First-principles data

Crystal  Space group  Method  Remark  Energy of mixing ΔE_mix (reference states: KLiZnTe₂ and KLiMgTe₂, both in space group P3m1) [meV/atom]
K2Li2MgZnTe4  Cm  hybrid DFT (HSE06)  doubtful: it includes the strain energy of another functional's geometry  1.669